With r²SCAN, we obtain for BaIn3Ge2 (C2/m) a volume of 27.5 Å³/atom.

With r2SCAN+rVV10, we obtain for C11H12ClO4P (P-1) an elastic constant C44 of 7.3 GPa, an elastic constant C55 of 4.3 GPa, an elastic constant C66 of 7.3 GPa, an elastic constant C14 of -0.1 GPa, an elastic constant C15 of -4.0 GPa and an elastic constant C16 of -4.7 GPa.

Calculations on V5B2S (I4/mcm) with r²SCAN yield an average Bader charge of V of 0.89 e, an average Bader charge of B of -1.39 e and an average Bader charge of S of -1.68 e.

With r²SCAN, we obtain for Pt14AuIn (Amm2) a volume of 15.7 Å³/atom.

Calculations on C12H10CuIN6 (P-1) with r2SCAN+rVV10 yield an occupation n_1s per H atom of 0.6, an occupied H 1s band center relative to the valence band maximum of -7.36 eV, an occupation n_5p per I atom of 5.5 and an occupied I 5p band center relative to the valence band maximum of -2.44 eV.

With r²SCAN, we obtain for Y3SnN2 (P63/mmc) an occupation n_4d per Y atom of 1.7, a centroid of the occupied Y 4d PDOS (E_F = 0) of -3.01 eV, an occupation n_5s per Sn atom of 1.5, a centroid of the occupied Sn 5s PDOS (E_F = 0) of -7.32 eV, an occupation n_5p per Sn atom of 2.8 and a centroid of the occupied Sn 5p PDOS (E_F = 0) of -2.35 eV.

Calculations on NiAl3 (Cmcm) with r²SCAN yield a volume of 14.4 Å³/atom.

Calculations on Ca2SnBi2 (P63/mmc) with r2SCAN+rVV10 yield an electric field gradient V_zz at Ca of 0.69 ×10²¹ V/m², an electric field gradient asymmetry η at the calcium nucleus of 0.00, a magnitude of C_Q(Ca) of 0.677 MHz, a highest zero-field quadrupole resonance frequency of the Ca nuclei of 0.145 MHz, an electric field gradient V_zz at Sn of 4.64 ×10²¹ V/m² and an electric field gradient asymmetry η at the tin nucleus of 0.00.

Calculations on Rb3TaBr2F6 (C2/m) with r²SCAN yield a volume of 28.8 Å³/atom.

With r²SCAN, we obtain for Ca2Pd3PtGe4 (P-4m2) a shear modulus of 24.4 GPa, a modulus of elasticity in tension of 67.8 GPa, a ν of 0.39, a crystal density of 7.83 g/cc, a bulk modulus B of 99.1 GPa and a universal anisotropy index (5G_V/G_R + K_V/K_R − 6) of 1.3.

With r²SCAN, we obtain for beta-Na2S2 a conduction-band density-of-states effective mass of 0.57 m0, a N_C (300 K) of 1.1e+19 cm^-3, an energy separation to the next conduction band of 1.24 eV, a hole effective mass m_p* of 2.2 m0, a density-of-states mass m_d* for holes of 4.5 m0 and a VB effective density of states at room temperature of 2.4e+20 cm^-3.

Calculations on Fr3CoH6 (Fm-3m) with r²SCAN yield an average Bader charge of Fr of 0.79 e, an average Bader charge of Co of 0.50 e and an average Bader charge of H of -0.48 e.

Calculations on CaLaRh5As2 (P4/mmm) with r²SCAN yield an ε_1 at 633 nm of -7.5 and an absorptive part ε_2 of the complex permittivity for 633 nm light of 19.

With r²SCAN, we obtain for FePd9Sb2 (P4/mmm) a N(E_F) including spin-orbit coupling of 0.43 per eV per atom.

Calculations on TlI-type AgCl (Cmcm) with r²SCAN yield a formation energy relative to the convex hull of 30 meV per atom, a crystal binding energy relative to isolated atoms of 2.70 eV per atom and a crystal density of 5.83 g/cc. In the lab, AgCl (Fm-3m) shows a cohesive energy of 127 kcal/mol. In the lab, AgCl (phase not stated) shows a density of 5.683 g/cm³ (single crystal, 80 K).

Calculations on Ti5Ru (P4/mmm) with r²SCAN yield a nearest-neighbour bond length d(Ti–Ru) of 2.64 angstrom and a first-neighbor distance r(Ti–Ti) of 2.83 angstrom.

Calculations on K2SmHoTe4 (P2/m) with r2SCAN+rVV10 yield a volume of 35.3 Å³/atom.

With r2SCAN+rVV10 shifted to the HSE06 gap, we obtain for Sr3SbAs (Pmmn) a refractive index at 589 nm for light polarized along a of 3.46, a b-axis refractive index at 589 nm of 3.50 and a refractive index at 589 nm for light polarized along c of 4.29.

Calculations on ordered Zr0.5Ti0.5Rh (P4/mmm) with r²SCAN yield a heat of formation of -0.82 eV per atom.

Calculations on SrMg4Ag5 (P4/mmm) with r²SCAN (remark: metallic, and in good metals electrons carry most of the heat) yield a ratio of bulk modulus to shear modulus of 3.37, a longitudinal wave velocity of 3.66 km/s, a v_t of 1.69 km/s, an average acoustic velocity of 1.90 km/s, a Debye temperature of 209 K and a κ_min of 0.53 W/(m·K).

Calculations on Rb4Y3PuSe8 (R-3m) with r2SCAN+rVV10 yield a modulus of the Pu atomic spin moment with SO coupling of 4.64 μB and a total m_s (with SOC) of 4.85 μB per formula unit.

With r²SCAN, we obtain for La2Mg3Pt2Al (Cm) (remark: metallic, and in good metals electrons carry most of the heat) a ratio of bulk modulus to shear modulus of 2.11, a longitudinal wave velocity of 4.00 km/s, a v_t of 2.15 km/s, an average acoustic velocity of 2.40 km/s, a Debye temperature of 253 K and a κ_min of 0.58 W/(m·K).

Calculations on Mo13Cr3 (Amm2) with r²SCAN yield a volume of 15.1 Å³/atom.

Calculations on Sc2Pd3In2 (R-3m) with r²SCAN yield a reflectance (λ = 450 nm) of 47 %, a reflectance (λ = 550 nm) of 52 %, a reflectance (λ = 633 nm) of 54 % and a reflectance (λ = 650 nm) of 56 %.